With transition-state theory on ωB97M-V//r²SCAN+rVV10, we obtain for the etch step *OH + *OH → *O + H2O(g) (H2O forming from OH and a neighbouring OH; once the site has reacted with 2 HBr) on clean rutile TiO2(110) surface (1.15 nm^2 surface supercell) (remark: not checked against measurements; sensitive to the slab's thickness; the initial surface may have a lower form; the products lie above the transition state) a log10 of the rate constant of crossing the barrier in s⁻¹ (25 °C) of -13.7, a log10 of the rate constant of crossing the barrier in s⁻¹ (250 °C) of -2.2 and a log10 of the rate constant of crossing the barrier in s⁻¹ (600 °C) of 3.9.

With optB88-vdW//PBE0-D3(BJ), we obtain for the gas-phase reaction cyclo[C(CH2CH3)CH2CH2CHCHCH] → cyclo[C(CH2)CH2CH2CHCHCH] + CH3 a reaction enthalpy at 298 K of 263.0 kJ/mol.

With LAK on r²SCAN geometries, we obtain for an O atom (bonded to 1 In, 2 Ga and 1 Zn; 2.80 Å from the defect) at an O vacancy holding one H (charge -1; as H on metal; the missing O was bonded to 2 In, 1 Ga and 1 Zn; nearest metals Ga at 2.1 Å, In at 2.1 Å, Zn at 2.4 Å, In at 2.5 Å and In at 3.6 Å) in amorphous oxide with a metal composition of In:Ga:Zn = 3:2:1 (remark: such values missed their lab check; a learned potential made the glass; metals trap two of the electrons, and in HSE06 such forms are almost never as stable as charge +1; includes a lasting rearrangement of the glass) a quadrupole coupling C_Q of ¹⁷O of 3.19 MHz.

With ωB97M-V//PBE0-D3(BJ), we obtain for the gas-phase reaction [BMe2(NEtMe)]2 → 2 BMe2(NEtMe) (remark: not checked against measurements) a dissociation enthalpy at 298 K of 40.0 kJ/mol, a Gibbs energy of reaction at 298 K and 1 bar of -43 kJ/mol, a Gibbs energy of reaction at 500 K and 1 bar of -96 kJ/mol and a Gibbs energy of reaction at 700 K and 1 bar of -146 kJ/mol.

Calculations on the gas-phase ligand exchange MoCl5 + AlH3 → MoHCl4 + AlH2Cl with PBE0-D3(BJ)//ωB97X-D3(BJ) (remark: not checked against measurements) yield a reaction enthalpy at 298 K of -105.3 kJ/mol.

Calculations on the gas-phase dissociative electron attachment e⁻ + HfHCl2 → HfHCl⁻ + Cl with B2GP-PLYP-D3(BJ)//ωB97X-D3(BJ) (remark: not checked against measurements) yield a thermochemical threshold energy at 0 K of 4.43 eV.

With TASK on r²SCAN+rVV10 geometries, we obtain for W-site-doped 2H-WSe2 (P63/mmc) with an atomic ratio Ta/(W + Ta) of 4.17% (6.7×10²⁰ cm⁻³) (bulk layered host at its undoped r2SCAN+rVV10 lattice constants, regularly spaced neutral dopants, without spin-orbit effects) (remark: not checked against measurements) a shift of the valence band edge on doping (aligned at the host's cores) of 0.080 eV, a spectral weight kept by the valence band edge of 96 %, a share of the valence band edge on Ta of 3.7 %, a shift of the conduction band edge on doping (aligned at the host's cores) of 0.033 eV, a spectral weight kept by the conduction band edge of 97 % and a share of the conduction band edge on Ta of 0.4 %.

Calculations on Y4C5 (Pbam, orthorhombic) (r²SCAN meta-GGA geometry, axes labelled b, a, c from longest to shortest) with LAK + Boltzmann transport with a constant mean free path (remark: the same calculation in r2SCAN missed its lab check) yield an apparent carrier density from the size of the mean Hall coefficient at 295 K of 4.58 ×10²² cm⁻³ and a Hall mobility at 295 K per nm of mean free path of 0.643 cm²/(V s).

Calculations on the gas-phase dissociative ionization e⁻ + Si(NHtBu)2 → Si(NHtBu)⁺ + NHtBu + 2 e⁻ with r²SCAN-D4//ωB97X-D3(BJ) (remark: not checked against measurements) yield a thermochemical threshold energy at 0 K of 10.08 eV.

Calculations on antisite Au on the Al sublattice in AuAl (P21/m, monoclinic) (Al site at Wyckoff position 2e, nearest neighbor is Au at 2.61 Å, cell angle β = 92°) with r2SCAN yield a relaxation volume (240-site supercell) of 3.2 Å³, a distance from the defect atom to the nearest Al atom of 2.77 Å, a displacement of the Au defect atom from the center of its site of 0.07 Å and a Bader charge of the Au defect atom of -0.49 e.

With BEEF-vdW on rev-vdW-DF2 geometries, we obtain for an ordered monolayer of the carboxylic acid C5H10O2 (R-COOH → RCOO* + H*, R = butyl, H* on a surface anion) on WO3(001) (monoclinic, clean surface) (remark: this kind of calculation missed its lab check; at one density or more, protons moved, so the layer isn't quite the equation's product) a packing density with the lowest energy per molecule (out of 1.84 and 3.69) of 1.84 molecules/nm².

With harmonic transition-state theory on RPBE//rev-vdW-DF2, we obtain for *AlH(CH3)2 + *RhF6 → *AlH(CH3)2F + *RhF5 on the mixed Al/Rh-terminated RhAl(110) surface (remark: a pose with a barely broken bond is lower; only an estimate, as no saddle converged) a log10 of the backward rate constant in s⁻¹ (300 °C, per site at unit coverages) of -25.4.

With HSE06 on r²SCAN geometries, we obtain for an O atom (neighbours Ga at 1.84 Å (which has 4 O), Ga at 1.90 Å (5 O), Ga at 2.16 Å (4 O), Ga at 2.25 Å (5 O); 2.34 Å from the defect) at an O vacancy (charge +1; the missing O was bonded to 1 In, 2 Ga and 1 Zn; nearest metals Ga at 1.8 Å, Ga at 2.3 Å, In at 2.3 Å, Zn at 2.8 Å and Ga at 3.4 Å) in amorphous oxide with a metal composition of In:Ga:Zn = 2:3:1 (remark: not checked against measurements; a learned potential made the glass; this form is never the stable one in HSE06) an isotropic ¹⁷O hyperfine coupling of -49.2 MHz, a principal ¹⁷O hyperfine value (smallest in size) of -40.1 MHz, a principal ¹⁷O hyperfine value (middle in size) of -40.5 MHz and a principal ¹⁷O hyperfine value (largest in size) of -67.1 MHz.

With ωB97M-V/C-PCM//B3LYP-D4, we obtain for the forward reaction of the aqueous equilibrium HF + [B(OH)4]⁻ ⇌ H2O + [BF(OH)3]⁻ (un-ionized molecules at 1 M in pure water, without explicit solvation) (remark: ωB97M-V favors borates' fluorination far too much, to judge by measurements) a Gibbs energy of reaction at 25 °C of -60.0 kJ/mol.

Calculations on amorphous InGaZnO4 with one O atom replaced by N (O site originally coordinated by Ga (1.91 Å) and three In (2.14, 2.26 and 2.33 Å)) with HISS (remark: a learned potential made the glass; not checked against measurements, and a related check on crystals missed; a single hole may be bound too weakly; one site in one model) yield an effective correlation energy U of 0.66 eV.

With HSE06 on r²SCAN+rVV10 geometries, we obtain for a free-standing (111) film of 2 cation layers cut from polar orthorhombic (Pca21) Hf0.5Zr0.5O2 (polar axis c, Hf and Zr in alternate planes, with 4 H2O taken up on each face and 1 × (H⁺ taken off on the positive face and H⁺ added on the negative face) per 45 Å² cell) (remark: not checked against measurements; some molecules are loosely bound and turn easily; sensitive to the arrangement of H; the k-mesh can miss a band edge) an ionisation energy (polarization's positive face) of 6.99 eV and an ionisation energy (polarization's negative face) of 5.92 eV.

With r2SCAN, we obtain for a Mo substitutional on Si in 4H-silicon carbide (P63mc, hexagonal) (4H polytype, charge +2, on the Si site with 4 C at 1.89 to 1.90 Å, atom: Mo with 4 C at 1.94 to 1.96 Å, part of the defect) a Bader charge of Mo (ground state) of 1.67 e.

With r2SCAN, we obtain for an O atom (neighbours Zn at 1.92 Å (which has 4 O), In at 2.02 Å (4 O), In at 2.05 Å (5 O); 2.64 Å from the defect) at an O vacancy holding one H (charge +1; as H on metal; the missing O was bonded to 3 In and 1 Zn; nearest metals Zn at 2.1 Å, In at 2.1 Å, In at 2.6 Å, In at 3.1 Å and In at 3.2 Å) in amorphous In-Zn-O with In:Zn = 1:2 (remark: not checked against measurements; a learned potential made the glass; without the cell's charged background, about 0.2 eV higher per unit of positive charge; with the core hole its sign may differ) an initial-state O 1s binding-energy shift (relative to its element's mean in the defect-free film) of -0.15 eV and an initial-state O 1s binding-energy shift (relative to the same atom without the defect) of 0.30 eV.

Calculations on the gas-phase dissociative electron attachment e⁻ + SiMe3(iPr) → SiMe3 + iPr⁻ with ωB97M-V//ωB97X-D3(BJ) (remark: not checked against measurements) yield a thermochemical threshold energy at 0 K of 3.97 eV.

With r2SCAN, we obtain for an O atom (bonded to 3 Ga at 1.84 to 2.10 Å) in amorphous Ga2O3 (defect-free, quenched sample 2) (remark: such values missed their lab check; a learned potential made the glass) a quadrupole coupling C_Q of ¹⁷O of 3.78 MHz and a field-gradient asymmetry η of 0.09.

Calculations on Zn in the core of the Σ13 (320)[001] STGB in FCC Cu (solute concentration per unit boundary area: 1.45 nm⁻²) with RPBE (remark: the same calculation in r2SCAN missed its lab check) yield a segregation energy from its most stable site in bulk Cu (negative if bound) (most stable site) of -0.16 eV.

With transition-state theory on HSE06-D3(BJ)//r²SCAN+rVV10, we obtain for the reaction O-H* + Ru(EtCp)2 → O-Ru(EtCp)* + EtCpH (Ru(EtCp)2 = bis(ethylcyclopentadienyl)ruthenium) at a full inhibitor layer of tris(dimethylamino)(methyl)silane (bound by SiMe(NMe2)3 + H* → SiC5H15N2* + C2H7N; 1.4 per nm²), less one molecule per cell, on amorphous SiO2 with 4.1 OH/nm² (lateral cell area 1.45 nm², under 10 Pa of gas) (remark: not checked against measurements; one patch of a glass that a learned potential made; the product can fall back, so it assumes a further step that takes 1 s; the slab has a lower form; with estimated vibrations) a log10 of the net rate per site in s⁻¹, ignoring competing reactions (150 °C) of -14.0, a log10 of the net rate per site in s⁻¹, ignoring competing reactions (250 °C) of -13.6 and a log10 of the net rate per site in s⁻¹, ignoring competing reactions (350 °C) of -12.0.

With r²SCAN-D4/SMD//B3LYP-D4, we obtain for the Si(OH)2F-OSi(OH)3 + 2 HF reaction (aqueous, Si-O cleavage, SiO2 cluster model) (with 3 extra water molecules treated explicitly, 1 mol L⁻¹ preassembled etchant, via an associative pathway) (remark: this method missed its lab check) a Gibbs energy of the reactant complex relative to the separated reactants (25 °C) of 9.4 kJ/mol, a Gibbs energy of the first transition state relative to the separated reactants (Si-F forms and H transfer, 25 °C) of 30.2 kJ/mol, a Gibbs energy of the first intermediate relative to the separated reactants (adduct, 25 °C) of 11.9 kJ/mol, a Gibbs energy of the second transition state relative to the separated reactants (H transfer, 25 °C) of 25.4 kJ/mol, a Gibbs energy of the second intermediate relative to the separated reactants (adduct, 25 °C) of 26.4 kJ/mol and a Gibbs energy of the product complex relative to the separated reactants (25 °C) of -4.0 kJ/mol.

Calculations on the gas-phase dissociative ionization e⁻ + SiCpMe3 → SiMe3⁺ + Cp + 2 e⁻ with PBE0-D3(BJ)//ωB97X-D3(BJ) (remark: not checked against measurements) yield a thermochemical threshold energy at 0 K of 9.33 eV.